* interstitial N at the coincidence interface of Al-terminated θ-CuAl2(001) with O-terminated α-quartz SiO2(0001), interfacial solute density of one atom per 1.08 nm², 3:5 surface cells in coincidence at 15°, SiO$_{2}$ side strained by 3.5% and -0.4%: PBEsol (remark: not checked against measurements; an idealized interface, with no sites tried inside the SiO2; the partner has distorted) segregation energy of the most favorable segregation site, with respect to an interstitial site in bulk CuAl$_{2}$ (negative for binding) -0.50 eV
* F interstitial at the (112)[1$\bar{1}$0] symmetric tilt GB in θ-CuAl$_{2}$, one solute per 0.83 nm² of boundary area: RPBE (remark: not checked against measurements) segregation energy of the most favorable segregation site, with respect to an interstitial site in bulk CuAl$_{2}$ (negative for binding) -0.28 eV